Formula, Space group, System, Method, Result
Tb2Cu(SO4)2(TeO3)2, P-1, 300 K, r2SCAN, median phonon MFP for thermal transport 20 nm; median heat-carrier speed 2.4 km s⁻¹; τ_median of heat-conducting phonons 7.7 ps
Sr2FeRhO6, R-3, -, r2SCAN+U, formation energy from the elements -2.11 eV per atom
Be2Ge2AsP3, C2, holes, HSE06 with spin–orbit coupling, maximum S²σ/τ at room temperature for abs(S) ≥ 100 μV/K 9.2 ×10¹⁰ W/(m K² s)
Li2In, Cmcm, -, r2SCAN, a-axis plasma energy 5.5 eV; Drude plasma frequency along b 4.4 eV; plasma frequency ωp along c 6.2 eV